Compound & Space group & Case & Theory & Result & measured \\
\hline
half-Heusler TiPtSn & - & - & r²SCAN & computed smallest direct band-gap energy E$_{g}$,dir 1.67 eV & - \\
Li$_{2}$ZrTeO$_{6}$ & R3 & - & HSE06 & ε$_{∞}$ 3.75; frequency of the lowest-lying optic mode at the zone centre 153 cm^-1; highest phonon frequency at Γ with the non-analytical term correction 853 cm^-1 & - \\
kesterite copper cadmium germanium sulfide & I-4 & - & r²SCAN & minimum direct band gap in r2SCAN (starting point of the model) 0.78 eV & Cu2CdGeS4 (orthorhombic, Pmn21): band gap = 2.05 eV \\
BaLaCu$_{2}$Sb$_{2}$ & P-6m2 & - & r²SCAN & magnetic moment 0.00 μB/atom & - \\
Ca3Pd & Cmcm & - & r²SCAN & density 2.97 g cm⁻³; decomposition energy (negative if stable) 7 meV/atom; E$_{coh}$ per atom 3.00 eV atom⁻¹; density of states at the Fermi level 0.54 per eV per atom & - \\
HgAs$_{2}$ & I4$_{1}$22 & - & r²SCAN & average volume per atom 26.0 Å³ per atom & - \\
OsPS & P2$_{1}$/c & temperature: 300 & Boltzmann equation in PET-MAD, on a structure that the potential relaxed and DFT didn't & off-diagonal share of the lattice thermal conductivity at 300 K in an MLIP-based BTE calculation 0.0 %; τ$_{4ph}$⁻¹/τ$_{tot}$⁻¹ for heat-carrying phonons at T = 300 K (machine-learned potential, Boltzmann equation) 2 %; mean free path above which phonons carry half of the heat at 300 K (Boltzmann transport, machine-learned potential) 156.9 nm & - \\
Zr2AsN & P63/mmc & - & phonons alone in r2SCAN, at 300 K & electron mean free path λ at 300 K (r2SCAN) 15.1 nm & - \\
Tl4WO5 & P-1 & - & r2SCAN, on the structure from HSE06, of the electrons alone, at long wavelengths & index of refraction computed with r²SCAN 2.536; r2SCAN birefringence 0.403 & - \\
Ti$_{5}$Ru$_{7}$Sb$_{3}$ & R3m & - & r²SCAN & density 9.21 g cm⁻³; decomposition energy (negative if stable) 27 meV/atom; E$_{coh}$ per atom 5.66 eV atom⁻¹; density of states at the Fermi level 0.55 per eV per atom & - \\
Na$_{3}$LuF$_{6}$ & P2$_{1}$/c & - & r²SCAN & density 4.78 g cm⁻³; decomposition energy (negative if stable) 46 meV/atom; E$_{coh}$ per atom 4.79 eV atom⁻¹ & - \\
Sr$_{2}$BiScO$_{6}$ & R-3 & - & HSE06 & computed VBM–CBM gap 3.78 eV & - \\
Hf$_{5}$H$_{3}$ & R-3m & - & r2SCAN, from the Fermi surface & mean plasma frequency 3.34 eV & - \\
LiMgZn$_{3}$P$_{3}$ & Cm & - & HSE06 & computed smallest direct band-gap energy E$_{g}$,dir 2.11 eV & - \\
Si$_{2}$P$_{3}$ & Imm2 & - & r²SCAN & magnetic moment 0.00 μB/atom & - \\
TaMoSe$_{4}$ & P-6m2 & - & r²SCAN & spin polarization P of the electric current (P < 0 for minority spin) 0.0 %; lowest Drude plasma frequency in any crystal direction 0.60 eV; ħω_p (largest principal component) 2.40 eV; ρ × λ 34.1 10⁻¹⁶ Ω m²; ρ × λ (best axis) 23.4 10⁻¹⁶ Ω m²; worst-axis ρλ product 376.7 10⁻¹⁶ Ω m² & - \\
Sr2Pt10H & Cmmm & - & r2SCAN+rVV10 & magnetic moment 0.00 μB/atom & - \\
Li$_{3}$AgBr$_{4}$ & Pm-3m & - & r2SCAN+rVV10 & m$_{h}$* along the heaviest direction 0.58 m_0; VB1–VB2 splitting at the VBM 0.00 eV; smallest vertical gap to the next band up among states near the conduction band edge 2.06 eV; closest approach in energy of the top valence band to the next lower band around the VBM 0.00 eV; maximum electron or hole effective mass over all directions 0.58 m_0; larger of the electron and hole density-of-states effective masses 3.28 m_0 & - \\
Na$_{3}$LiTi$_{2}$O$_{6}$ & C2/m & - & HSE06 & low-frequency dielectric constant 27.4 & - \\
SrPdSb & P6$_{3}$/mmc & - & r2SCAN+rVV10 & E$_{form}$ -1.00 eV atom⁻¹ & - \\
CaPd$_{2}$Al$_{2}$ & P4/nmm & wavelength: 633, thickness: 10 & GGA-PBEsol & b* value 13; CIELAB chroma C*$_{ab}$ 14; solar absorptance α$_{s}$ (flat surface) 25 %; luminous transmittance in daylight (10 nm film) 43 %; width of the spectral range with hyperbolic behavior 0.00 eV; difference in reflectivity between polarization directions at a wavelength of 633 nm 15 points & - \\
BaN$_{6}$ (barium azide) & P6$_{3}$/m & - & r²SCAN & intermediate-to-maximum principal plasma frequency ratio 0.77 & - \\
Ca$_{3}$Rh$_{2}$O$_{6}$ & C2/m & - & r²SCAN & E$_{form}$ -2.15 eV atom⁻¹ & - \\
Tl$_{2}$GeI$_{4}$ & P2$_{1}$2$_{1}$2 & - & r²SCAN & density 5.56 g cm⁻³; decomposition energy (negative if stable) 16 meV/atom; E$_{coh}$ per atom 2.42 eV atom⁻¹ & - \\
Zr3Bi2Sb & Cmcm & - & r2SCAN+rVV10 & E$_{form}$ -0.63 eV atom⁻¹ & - \\
CuS (copper(II) sulfide) & Amm2 & - & GGA-PBEsol & computed VBM–CBM gap 0.00 eV & - \\
MgMnB$_{4}$ & Cmmm & - & r²SCAN & E$_{form}$ -0.29 eV atom⁻¹ & - \\
MgIr4 & I4/m & - & GGA-PBEsol & density 18.48 g cm⁻³; density of states at the Fermi level 0.61 per eV per atom & - \\
LiPd4H3 & Immm & - & r²SCAN & E$_{form}$ -0.20 eV atom⁻¹ & - \\
layered α-lithium aluminate & - & - & PBEsol, Reuss's bound at 300 K & Reuss lower bound on the bulk modulus at T = 300 K from GGA-PBEsol 132 GPa & - \\
Zn$_{2}$NF (zinc nitride fluoride) & Pmc2$_{1}$ & - & the Wannier-Mott model (on r2SCAN's masses and permittivity) & Wannier exciton Bohr radius a$_{X}$ 10.6 angstrom; Wannier–Mott exciton Rydberg energy Ry* 0.161 eV & - \\
Hg$_{2}$Zn$_{2}$(SO$_{4}$)$_{3}$ & P1 & - & r²SCAN & E$_{form}$ -1.34 eV atom⁻¹ & - \\